compound  space group  system  method  vacuum work function [eV]
BaCoNiP2  I-4m2  (100) surface, 3.8 Å film  DFT-PBEsol  4.5